Relaxed structures from a DFT study of Cu on Ga's site at the P core of the Lomer edge dislocation in GaP (F-43m)

They can include metastable forms and reference structures, such as a clean host or a free molecule. Learned potentials proposed many of the starting structures, and made any amorphous part.

The defect in the dipole's cell (CuGa279P280, charge -1, net moment 1 μB), relaxed in r2SCAN:
560
Lattice="19.1433 -19.3605 -1.9294 19.1434 19.3605 1.9258 0 0 15.4207" pbc="T T T"
P 29.352 -4.612 -0.091
Ga 26.783 -0.621 -0.06
Ga 31.921 -0.621 -0.061
Ga 19.17 -17.298 -0.004
P 17.37 -15.859 -0.001
P 21.187 -15.914 -0.003
Ga 19.666 -11.766 -0.003
Ga 23.506 -11.799 -0.004
Ga 15.913 -11.672 -0.003
Ga 12.148 -11.512 -0.002
P 25.498 -10.453 -0.005
P 21.601 -10.385 -0.004
P 10.208 -10.256 -0.001
P 14.079 -10.262 -0.002
P 17.823 -10.334 -0.003
Ga 8.287 -6.419 0.001
Ga 12.125 -6.418 -0.002
Ga 15.881 -6.306 -0.004
Ga 19.61 -6.219 -0.003
Ga 23.482 -6.195 -0.005
Ga 27.453 -6.085 0.004
Ga 31.252 -6.086 0.004
P 10.207 -5.17 -0.001
P 6.458 -5.022 0.002
P 13.956 -5.021 -0.003
P 17.666 -4.839 -0.003
P 21.48 -4.825 -0.004
P 25.378 -4.767 -0.013
P 33.326 -4.768 -0.012
Ga 8.988 -1.197 0
Ga 11.418 -1.198 -0.001
Ga 5.318 -0.787 0
Ga 15.095 -0.788 -0.002
Ga 1.465 -0.709 -0.001
Ga 18.951 -0.711 -0.002
Ga 22.84 -0.666 -0.008
Ga 35.864 -0.665 -0.01
P 18.784 -18.643 1.924
Ga 17.588 -14.505 1.925
Ga 21.401 -14.548 1.924
P 23.411 -13.201 1.923
P 19.547 -13.134 1.925
P 15.836 -12.995 1.925
Ga 10.208 -8.967 1.927
Ga 14.074 -8.97 1.925
Ga 17.832 -8.994 1.924
Ga 21.614 -8.993 1.923
Ga 25.501 -9.02 1.926
Ga 29.352 -9.027 1.928
P 8.272 -7.707 1.928
P 12.144 -7.706 1.926
P 15.949 -7.622 1.924
P 19.697 -7.59 1.924
P 23.541 -7.61 1.922
P 27.42 -7.568 1.92
Ga 10.201 -3.894 1.927
Ga 6.564 -3.713 1.93
Ga 13.846 -3.711 1.923
Ga 17.477 -3.482 1.924
Ga 21.301 -3.45 1.922
Ga 25.246 -3.375 1.911
Ga 33.458 -3.375 1.911
Ga 29.352 -3.3 1.87
P 8.453 -2.436 1.927
P 11.955 -2.439 1.927
P 4.91 -2.126 1.927
P 15.503 -2.126 1.926
P 19.291 -2.062 1.925
P 23.153 -2.03 1.921
P 35.551 -2.03 1.92
P 27.162 -1.933 1.909
P 31.542 -1.934 1.908
Ga 7.863 1.834 1.927
Ga 12.548 1.83 1.927
Ga 3.887 2.018 1.927
Ga 16.527 2.016 1.927
Ga 20.389 2.061 1.926
Ga 24.17 2.116 1.919
Ga 34.534 2.118 1.916
Ga 27.702 2.558 1.912
Ga 31.002 2.557 1.912
P 10.207 2.984 1.927
P 5.995 3.33 1.926
P 14.419 3.326 1.928
P 18.371 3.444 1.928
P 22.19 3.499 1.929
P 25.761 3.766 1.925
P 32.943 3.767 1.924
P 29.352 4.11 1.923
Ga 8.275 7.425 1.927
Ga 12.14 7.425 1.927
Ga 16.052 7.559 1.927
Ga 19.893 7.592 1.928
Ga 23.646 7.687 1.927
Ga 27.413 7.848 1.925
P 10.208 8.886 1.925
P 14.061 8.907 1.925
P 17.958 8.973 1.928
P 21.737 9.025 1.928
P 25.481 9.098 1.927
Ga 19.949 13.141 1.927
Ga 23.676 13.053 1.928
Ga 16.078 13.165 1.924
P 18.079 14.535 1.925
P 21.893 14.52 1.926
Ga 27.393 -6.137 3.849
Ga 31.311 -6.137 3.849
P 25.366 -4.772 3.849
P 33.338 -4.772 3.848
Ga 22.845 -0.673 3.849
Ga 35.86 -0.672 3.847
Ga 26.795 -0.598 3.836
Ga 31.91 -0.597 3.835
P 34.042 0.789 3.848
P 28.231 1.288 3.85
P 30.473 1.288 3.85
Ga 33.042 5.086 3.85
Ga 29.352 5.355 3.85
P 12.14 11.792 3.849
Ga 19.167 -17.3 3.852
P 17.365 -15.864 3.852
P 21.184 -15.916 3.851
Ga 19.665 -11.766 3.851
Ga 23.501 -11.805 3.852
Ga 15.912 -11.672 3.852
Ga 12.147 -11.512 3.854
P 25.494 -10.461 3.852
P 21.6 -10.386 3.851
P 10.208 -10.255 3.854
P 14.078 -10.262 3.853
P 17.822 -10.334 3.852
Ga 8.287 -6.418 3.856
Ga 12.124 -6.417 3.853
Ga 15.881 -6.306 3.851
Ga 19.607 -6.22 3.852
Ga 23.468 -6.207 3.85
P 10.207 -5.169 3.855
P 6.457 -5.022 3.857
P 13.956 -5.021 3.852
P 17.666 -4.839 3.852
P 21.478 -4.826 3.852
P 29.352 -4.668 3.854
Ga 8.988 -1.196 3.855
Ga 11.418 -1.197 3.854
Ga 5.315 -0.788 3.855
Ga 15.098 -0.789 3.853
Ga 1.46 -0.712 3.854
Ga 18.956 -0.713 3.853
P 7.424 0.511 3.853
P 12.99 0.506 3.855
P 3.515 0.67 3.854
P 16.899 0.668 3.854
P 20.776 0.716 3.853
P 24.663 0.788 3.85
Ga 10.207 4.456 3.854
Ga 6.158 4.717 3.853
Ga 14.256 4.714 3.855
Ga 18.157 4.81 3.855
Ga 21.972 4.853 3.856
Ga 25.662 5.085 3.852
P 8.25 5.969 3.853
P 12.165 5.968 3.854
P 16.147 6.156 3.855
P 20.013 6.224 3.856
P 23.724 6.364 3.854
P 27.421 6.568 3.853
P 31.283 6.569 3.852
Ga 14.059 10.34 3.856
Ga 17.945 10.366 3.855
Ga 21.726 10.365 3.855
Ga 25.484 10.389 3.855
P 16.019 11.749 3.852
P 23.61 11.737 3.855
P 19.862 11.769 3.854
Ga 18.259 15.912 3.85
Ga 22.081 15.879 3.854
P 20.268 17.299 3.852
P 18.784 -18.643 5.781
Ga 17.588 -14.506 5.779
Ga 21.4 -14.55 5.779
P 23.409 -13.204 5.779
P 19.546 -13.134 5.778
P 15.836 -12.995 5.78
Ga 10.208 -8.967 5.782
Ga 14.074 -8.97 5.78
Ga 17.832 -8.994 5.779
Ga 21.611 -8.996 5.779
Ga 25.494 -9.028 5.78
P 8.272 -7.707 5.783
P 12.144 -7.706 5.781
P 15.949 -7.622 5.779
P 19.697 -7.59 5.78
P 23.538 -7.612 5.78
P 27.419 -7.572 5.78
Ga 10.201 -3.893 5.782
Ga 6.563 -3.713 5.785
Ga 13.846 -3.711 5.779
Ga 17.478 -3.482 5.78
Ga 21.301 -3.452 5.781
Ga 25.24 -3.381 5.78
Ga 33.464 -3.381 5.78
Ga 29.352 -3.25 5.78
P 8.452 -2.436 5.782
P 11.955 -2.438 5.782
P 4.91 -2.126 5.783
P 15.504 -2.127 5.781
P 19.293 -2.062 5.781
P 23.154 -2.032 5.781
P 35.549 -2.031 5.779
P 27.159 -1.931 5.781
P 31.545 -1.931 5.78
Ga 7.861 1.832 5.782
Ga 12.55 1.829 5.782
Ga 3.885 2.016 5.782
Ga 16.529 2.014 5.782
Ga 20.393 2.059 5.782
Ga 24.179 2.111 5.782
Ga 34.525 2.112 5.779
Ga 27.703 2.562 5.78
Ga 31.001 2.562 5.78
P 10.207 2.982 5.782
P 5.993 3.328 5.78
P 14.421 3.325 5.783
P 18.375 3.442 5.782
P 22.196 3.494 5.782
P 25.761 3.768 5.781
P 32.943 3.768 5.779
P 29.352 4.114 5.78
Ga 8.273 7.417 5.782
Ga 12.143 7.417 5.783
Ga 16.057 7.553 5.783
Ga 19.894 7.592 5.783
Ga 23.647 7.687 5.782
Ga 27.413 7.848 5.781
P 10.208 8.876 5.782
P 14.065 8.898 5.782
P 17.959 8.972 5.782
P 21.737 9.025 5.783
P 25.482 9.098 5.782
Ga 19.952 13.14 5.782
Ga 23.676 13.053 5.783
Ga 16.092 13.153 5.78
P 18.081 14.535 5.78
P 21.893 14.521 5.782
Ga 19.17 -17.298 7.709
P 17.37 -15.86 7.706
P 21.187 -15.915 7.707
Ga 19.664 -11.767 7.707
Ga 23.501 -11.805 7.706
Ga 15.913 -11.673 7.708
Ga 12.148 -11.512 7.709
P 25.494 -10.461 7.708
P 21.6 -10.386 7.707
P 10.208 -10.256 7.709
P 14.079 -10.262 7.708
P 17.822 -10.334 7.707
Ga 8.287 -6.418 7.711
Ga 12.125 -6.417 7.708
Ga 15.881 -6.306 7.706
Ga 19.607 -6.22 7.708
Ga 23.468 -6.207 7.71
Ga 27.393 -6.137 7.711
Ga 31.311 -6.137 7.711
P 10.207 -5.169 7.71
P 6.457 -5.022 7.712
P 13.956 -5.021 7.707
P 17.666 -4.839 7.708
P 21.479 -4.826 7.709
P 25.366 -4.772 7.712
P 33.338 -4.773 7.712
P 29.352 -4.668 7.707
Ga 8.988 -1.196 7.71
Ga 11.418 -1.197 7.708
Ga 5.315 -0.787 7.711
Ga 15.098 -0.789 7.709
Ga 1.46 -0.712 7.711
Ga 18.956 -0.713 7.71
Ga 22.845 -0.673 7.713
Ga 35.86 -0.672 7.711
Ga 26.795 -0.598 7.726
Ga 31.91 -0.597 7.725
P 7.424 0.511 7.709
P 12.99 0.506 7.711
P 3.515 0.67 7.71
P 16.9 0.668 7.71
P 20.776 0.716 7.71
P 24.663 0.788 7.713
P 34.042 0.79 7.71
P 28.231 1.288 7.711
P 30.473 1.288 7.71
Ga 10.207 4.453 7.709
Ga 6.156 4.715 7.709
Ga 14.257 4.712 7.71
Ga 18.158 4.808 7.71
Ga 21.972 4.853 7.709
Ga 25.662 5.085 7.711
Ga 33.042 5.085 7.709
Ga 29.352 5.355 7.711
P 8.249 5.966 7.709
P 12.166 5.965 7.71
P 16.149 6.153 7.711
P 20.013 6.224 7.71
P 23.724 6.364 7.709
P 27.421 6.568 7.709
P 31.283 6.569 7.707
Ga 10.208 10.323 7.71
Ga 14.066 10.332 7.71
Ga 17.948 10.363 7.71
Ga 21.727 10.365 7.711
Ga 25.485 10.389 7.71
P 16.021 11.747 7.71
P 23.61 11.737 7.71
P 12.141 11.788 7.71
P 19.862 11.769 7.71
Ga 18.259 15.909 7.709
Ga 22.08 15.878 7.71
P 20.266 17.299 7.708
P 18.791 -18.64 9.636
Ga 17.59 -14.504 9.635
Ga 21.403 -14.548 9.635
P 23.412 -13.201 9.636
P 19.548 -13.133 9.634
P 15.837 -12.995 9.635
Ga 10.208 -8.967 9.637
Ga 14.074 -8.97 9.635
Ga 17.832 -8.994 9.634
Ga 21.614 -8.993 9.635
Ga 25.501 -9.021 9.634
Ga 29.352 -9.027 9.632
P 8.272 -7.707 9.638
P 12.144 -7.706 9.636
P 15.949 -7.622 9.634
P 19.697 -7.59 9.635
P 23.541 -7.61 9.638
P 27.42 -7.568 9.64
Ga 10.201 -3.893 9.637
Ga 6.564 -3.713 9.64
Ga 13.846 -3.711 9.634
Ga 17.477 -3.482 9.636
Ga 21.301 -3.449 9.639
Ga 25.247 -3.375 9.65
Ga 33.458 -3.375 9.649
P 8.453 -2.436 9.637
P 11.955 -2.439 9.636
P 4.91 -2.126 9.638
P 15.503 -2.126 9.637
P 19.291 -2.062 9.638
P 23.153 -2.03 9.641
P 35.551 -2.03 9.639
Ga 7.862 1.833 9.637
Ga 12.548 1.83 9.638
Ga 3.887 2.017 9.637
Ga 16.527 2.015 9.638
Ga 20.389 2.061 9.638
Ga 24.171 2.116 9.644
Ga 34.534 2.117 9.641
Ga 27.703 2.557 9.648
Ga 31.002 2.557 9.648
P 10.207 2.982 9.638
P 5.994 3.329 9.637
P 14.419 3.325 9.639
P 18.372 3.443 9.638
P 22.19 3.499 9.636
P 25.761 3.766 9.637
P 32.943 3.767 9.635
P 29.352 4.11 9.637
Ga 8.273 7.417 9.636
Ga 12.143 7.417 9.637
Ga 16.057 7.553 9.638
Ga 19.894 7.591 9.638
Ga 23.647 7.687 9.638
Ga 27.413 7.848 9.637
P 10.208 8.876 9.637
P 14.065 8.898 9.638
P 17.959 8.971 9.639
P 21.737 9.025 9.638
P 25.481 9.098 9.637
Ga 19.952 13.14 9.638
Ga 23.676 13.052 9.639
Ga 16.092 13.153 9.64
P 18.081 14.535 9.638
P 21.893 14.52 9.637
Ga 29.353 -3.3 9.691
P 27.162 -1.934 9.653
P 31.542 -1.934 9.652
Ga 19.173 -17.296 11.563
P 17.373 -15.858 11.563
P 21.189 -15.914 11.563
Ga 19.666 -11.766 11.562
Ga 23.506 -11.799 11.563
Ga 15.913 -11.672 11.563
Ga 12.148 -11.512 11.564
P 25.499 -10.453 11.565
P 21.602 -10.385 11.563
P 10.208 -10.256 11.565
P 14.079 -10.262 11.563
P 17.823 -10.334 11.562
Ga 8.287 -6.419 11.566
Ga 12.125 -6.418 11.563
Ga 15.881 -6.306 11.561
Ga 19.61 -6.219 11.563
Ga 23.482 -6.195 11.565
Ga 27.454 -6.086 11.556
Ga 31.251 -6.086 11.557
P 10.207 -5.17 11.565
P 6.458 -5.022 11.567
P 13.956 -5.021 11.562
P 17.666 -4.839 11.563
P 21.48 -4.825 11.565
P 25.378 -4.767 11.573
P 33.326 -4.768 11.573
Ga 8.988 -1.197 11.565
Ga 11.418 -1.198 11.563
Ga 5.318 -0.787 11.566
Ga 15.096 -0.788 11.564
Ga 1.465 -0.71 11.566
Ga 18.951 -0.711 11.565
Ga 22.84 -0.666 11.571
Ga 35.864 -0.665 11.569
Ga 26.783 -0.621 11.622
Ga 31.921 -0.621 11.621
P 7.426 0.511 11.565
P 12.988 0.507 11.566
P 3.519 0.671 11.565
P 16.896 0.669 11.566
P 20.769 0.719 11.565
P 24.654 0.797 11.565
P 34.051 0.799 11.562
P 28.23 1.273 11.566
P 30.474 1.273 11.566
Ga 10.207 4.456 11.565
Ga 6.158 4.717 11.564
Ga 14.255 4.715 11.566
Ga 18.155 4.811 11.566
Ga 21.97 4.855 11.565
Ga 25.661 5.084 11.566
Ga 33.043 5.085 11.564
Ga 29.352 5.355 11.565
P 8.25 5.97 11.566
P 12.165 5.969 11.566
P 16.146 6.157 11.567
P 20.011 6.225 11.566
P 23.723 6.364 11.565
P 27.42 6.568 11.564
P 31.284 6.569 11.562
Ga 14.059 10.339 11.564
Ga 17.945 10.365 11.567
Ga 21.726 10.365 11.566
Ga 25.484 10.389 11.565
P 16.019 11.749 11.568
P 23.61 11.737 11.566
P 12.14 11.792 11.57
P 19.861 11.769 11.566
Ga 18.259 15.912 11.568
Ga 22.081 15.879 11.565
P 20.268 17.299 11.565
P 29.352 -4.611 11.652
P 18.791 -18.64 13.49
Ga 17.591 -14.504 13.49
Ga 21.404 -14.547 13.49
P 23.413 -13.2 13.49
P 19.549 -13.132 13.49
P 15.837 -12.995 13.491
Ga 10.208 -8.967 13.492
Ga 14.075 -8.97 13.49
Ga 17.833 -8.993 13.49
Ga 21.617 -8.991 13.49
Ga 25.512 -9.005 13.49
Ga 29.352 -9.011 13.491
P 8.272 -7.707 13.494
P 12.144 -7.706 13.491
P 15.949 -7.622 13.49
P 19.698 -7.589 13.49
P 23.543 -7.608 13.49
P 27.428 -7.546 13.491
Ga 10.201 -3.894 13.492
Ga 6.564 -3.713 13.495
Ga 13.845 -3.711 13.489
Ga 17.474 -3.482 13.491
Ga 21.299 -3.445 13.491
Ga 25.279 -3.331 13.491
Ga 33.426 -3.332 13.49
Cu 29.354 -3.208 13.49
P 8.453 -2.436 13.492
P 11.954 -2.439 13.492
P 4.913 -2.126 13.493
P 15.501 -2.126 13.492
P 19.286 -2.061 13.492
P 23.147 -2.03 13.491
P 27.22 -1.971 13.491
P 31.484 -1.972 13.49
P 35.557 -2.029 13.49
Ga 7.864 1.834 13.492
Ga 12.547 1.831 13.493
Ga 3.889 2.018 13.492
Ga 16.525 2.016 13.493
Ga 20.387 2.063 13.492
Ga 24.167 2.117 13.492
Ga 34.538 2.118 13.489
Ga 27.704 2.556 13.49
Ga 31 2.557 13.49
P 10.207 2.984 13.493
P 5.996 3.33 13.492
P 14.418 3.326 13.494
P 18.369 3.445 13.494
P 22.187 3.501 13.493
P 25.761 3.765 13.491
P 32.943 3.766 13.49
P 29.352 4.111 13.491
Ga 8.275 7.425 13.492
Ga 12.14 7.425 13.493
Ga 16.052 7.559 13.494
Ga 19.893 7.592 13.494
Ga 23.646 7.687 13.492
Ga 27.413 7.848 13.491
P 10.208 8.886 13.494
P 14.061 8.907 13.495
P 17.957 8.973 13.494
P 21.736 9.025 13.493
P 25.481 9.098 13.492
Ga 19.949 13.141 13.493
Ga 23.676 13.053 13.494
Ga 16.079 13.165 13.495
P 18.079 14.535 13.494
P 21.893 14.52 13.493
P 7.426 0.511 15.419
P 12.988 0.507 15.421
P 3.519 0.671 15.42
P 16.895 0.67 15.42
P 20.769 0.719 15.42
P 24.654 0.797 15.419
P 34.051 0.798 15.416
P 28.23 1.273 15.415
P 30.474 1.273 15.415
Ga 10.208 4.458 15.42
Ga 6.159 4.719 15.419
Ga 14.254 4.716 15.421
Ga 18.155 4.811 15.421
Ga 21.969 4.855 15.421
Ga 25.661 5.084 15.417
Ga 33.043 5.085 15.416
Ga 29.352 5.355 15.416
P 8.251 5.972 15.42
P 12.164 5.971 15.421
P 16.145 6.158 15.421
P 20.011 6.226 15.422
P 23.723 6.365 15.42
P 27.42 6.568 15.419
P 31.284 6.569 15.417
Ga 14.048 10.355 15.42
Ga 17.942 10.368 15.421
Ga 21.725 10.365 15.421
Ga 25.484 10.389 15.42
P 23.609 11.737 15.421
P 12.133 11.814 15.42
P 16.017 11.752 15.42
P 19.86 11.77 15.421
Ga 18.261 15.916 15.42
Ga 22.083 15.879 15.42
P 20.273 17.3 15.419
